First-principles data

formula	symmetry	theory	splitting of the top two valence bands [eV]
Cu2GeTeS2	Imm2	DFT-r2SCAN	0.17